Computed values

Crystal & Symmetry & Case & Functional & Remark & Result \\
\hline
β-Si3N4 & P63/m & B on Si's site next to O on N's site, on the N site with 3 Si neighbours at a mean 1.74 Å, net spin 1 μB at charge -1 and 0 μB at charge -2, in a metastable form at charge -1 & HISS & one charge is never the lowest (negative U); the pair isn't bound at some charges; such values missed their lab check & vertical emission energy for radiative capture of an electron by the defect in charge state -1 0.06 eV; vertical electron photoionization energy of the defect in charge state -2 3.78 eV; classical (Franck-Condon) emission energy for radiative hole capture at charge -2 2.84 eV; Franck-Condon photoionization energy for hole release from charge -1 6.57 eV \\
bixbyite indium oxide & - & Zn$_{\mathrm{In}}$, In site, CN = 6 (O), d$_{avg}$ = 2.19 Å, M = 1 μB (q = 0), 0 μB (q = -1), metastable at q = 0 & DFT-HSE06 & the same atoms are lower as another defect; the host also self-traps holes; such energies were too low in their lab check & classical (Franck-Condon) emission energy for radiative hole capture at charge -1 0.23 eV; Franck-Condon photoionization energy for hole release from charge 0 1.91 eV \\
4H-SiC & P63mc & S on C's site next to a vacancy of Si, on the hexagonal site of C and the quasi-cubic site of Si, net spin 1 μB at charge -1 and 0 μB at charge -2 & HISS & such values missed their lab check & vertical emission energy for radiative capture of an electron by the defect in charge state -1 0.57 eV; vertical electron photoionization energy of the defect in charge state -2 1.51 eV; classical (Franck-Condon) emission energy for radiative hole capture at charge -2 2.17 eV; Franck-Condon photoionization energy for hole release from charge -1 3.11 eV \\
monoclinic HfO2 & P21/c & C on O's site next to a vacancy of O, on the O site with 4 Hf neighbours at a mean 2.20 Å and the O site with 3 Hf neighbours at a mean 2.08 Å, net spin 1 μB at charge +1 and 0 μB at charge 0 & DD-r2SCAN & one charge is never the lowest (negative U); the host also self-traps holes; such values missed their lab check & classical (Franck-Condon) emission energy for radiative hole capture at charge 0 1.80 eV; Franck-Condon photoionization energy for hole release from charge +1 3.93 eV \\
diamond cubic Si & Fd-3m & N on Si's site next to S on Si's site, net spin 0 μB at charge +1 and 1 μB at charge 0 & DFT-r2SCAN & depends on the cell's size; such energies were too low in their lab check & vertical emission energy for radiative capture of an electron by the defect in charge state +1 0.05 eV; vertical electron photoionization energy of the defect in charge state 0 0.08 eV; classical (Franck-Condon) emission energy for radiative hole capture at charge 0 0.69 eV; Franck-Condon photoionization energy for hole release from charge +1 0.72 eV \\
zinc-blende AlAs & F-43m & vacancy of As, net spin 1 μB at charge 0 and 0 μB at charge -1 & DD-r2SCAN & one charge is never the lowest (negative U); such values missed their lab check & vertical emission energy for radiative capture of an electron by the defect in charge state 0 0.32 eV; vertical electron photoionization energy of the defect in charge state -1 1.45 eV; classical (Franck-Condon) emission energy for radiative hole capture at charge -1 0.90 eV; Franck-Condon photoionization energy for hole release from charge 0 2.03 eV \\
alpha-alumina & - & Ge$_{\mathrm{Al}}$–V$_{\mathrm{O}}$ complex, total magnetic moment 1 μB for q = 0 and 0 μB for q = -1 & DFT-r2SCAN & such energies were too low in their lab check & vertical emission energy for radiative capture of an electron by the defect in charge state 0 0.62 eV; vertical electron photoionization energy of the defect in charge state -1 3.12 eV; classical (Franck-Condon) emission energy for radiative hole capture at charge -1 4.03 eV; Franck-Condon photoionization energy for hole release from charge 0 6.53 eV \\
monoclinic zirconia & P2$_{1}$/c & Ir$_{\mathrm{Zr}}$, total magnetic moment 3 μB for q = +2 and 2 μB for q = +1 & DD-r2SCAN & the spin is unsure; such values missed their lab check & vertical emission energy for radiative capture of an electron by the defect in charge state +2 3.70 eV; vertical electron photoionization energy of the defect in charge state +1 5.43 eV \\
w-aluminum nitride & - & Pt$_{\mathrm{Al}}$, total magnetic moment 3 μB for q = 0 and 2 μB for q = -1 & DFT-HSE06 & such energies were too low in their lab check & vertical emission energy for radiative capture of an electron by the defect in charge state 0 2.16 eV; vertical electron photoionization energy of the defect in charge state -1 3.38 eV; classical (Franck-Condon) emission energy for radiative hole capture at charge -1 2.21 eV; Franck-Condon photoionization energy for hole release from charge 0 3.44 eV \\
hexagonal La2O3 & P-3m1 & C on O's site, net spin 2 μB at charge +2 and 1 μB at charge +1 & DFT-HSE06 & one charge is never the lowest (negative U); such energies were too low in their lab check & vertical emission energy for radiative capture of an electron by the defect in charge state +2 1.20 eV; vertical electron photoionization energy of the defect in charge state +1 3.27 eV \\
zinc-blende indium phosphide & F$\bar{4}$3m & Cr$_{\mathrm{In}}$, total magnetic moment 3 μB for q = 0 and 4 μB for q = -1 & DFT-HSE06 & such energies were too low in their lab check & vertical emission energy for radiative capture of an electron by the defect in charge state 0 0.37 eV; vertical electron photoionization energy of the defect in charge state -1 0.76 eV; classical (Franck-Condon) emission energy for radiative hole capture at charge -1 0.59 eV; Franck-Condon photoionization energy for hole release from charge 0 0.98 eV \\
rhombohedral LaAlO3 & R-3c & Ni on Al's site, net spin 1 μB at charge 0 and 2 μB at charge -1 & DFT-HSE06 & such energies were too low in their lab check & vertical emission energy for radiative capture of an electron by the defect in charge state 0 2.62 eV; vertical electron photoionization energy of the defect in charge state -1 5.10 eV; classical (Franck-Condon) emission energy for radiative hole capture at charge -1 0.37 eV; Franck-Condon photoionization energy for hole release from charge 0 2.85 eV \\